- normal Si–Si bond plus 2 extra H atoms near the interface of SiO$_{2}$ with Si$_{0.75}$Ge$_{0.25}$(001) pseudomorphically strained to Si, 1.5 Å into the Si0.75Ge0.25 from interface 1: DFT-r2SCAN (remark: one site in one model; one charge is only metastable; the same calculation in HSE06 missed its lab check) defect transition level (+2/+1) above E$_{V}$ of Si$_{0.75}$Ge$_{0.25}$ -1.48 eV